Simulation summary

Ag1 Ga1 Mg1 Y1 [No. 216] / r²SCAN / absorption cross section per particle volume (C_abs/V) for a small sphere immersed in water, 400 to 700 nm: 14 μm²/μm³ / absorption cross section per particle volume (C_abs/V) for a small sphere immersed in water, 700 to 1350 nm: 5.8 μm²/μm³
Zr2NbPt [Ama2] / r²SCAN / absorption cross section per particle volume (C_abs/V) for a small sphere immersed in water, 400 to 700 nm: 13 μm²/μm³ / absorption cross section per particle volume (C_abs/V) for a small sphere immersed in water, 700 to 1350 nm: 2.8 μm²/μm³
Pt1 Se1 Y2 [No. 166] / r²SCAN / absorption cross section per particle volume (C_abs/V) for a small sphere immersed in water, 400 to 700 nm: 18 μm²/μm³ / absorption cross section per particle volume (C_abs/V) for a small sphere immersed in water, 700 to 1350 nm: 12 μm²/μm³
Mn1 N3 U2 [No. 71] / r²SCAN / absorption cross section per particle volume (C_abs/V) for a small sphere immersed in water, 400 to 700 nm: 15 μm²/μm³ / absorption cross section per particle volume (C_abs/V) for a small sphere immersed in water, 700 to 1350 nm: 7.9 μm²/μm³